Computed values

MnCoSi (No. 189) | GGA-PBEsol | calculated E_gap: 0.0 eV